Mo$_2$Pt$_3$ [P$\bar{3}$m1, no. 164] was studied in PBEsol, where its cell volume per atom equals 15.3 Å3/atom.